DFT results

VASP (PBEsol, Makov-Payne) predicts that vacancy (CN = 4 site) neighboring Sc (HfO2 host, Δμ(O) = −1 eV) (remark: Fermi level 2 eV below the conduction edge) has a formation energy of 3.42 eV.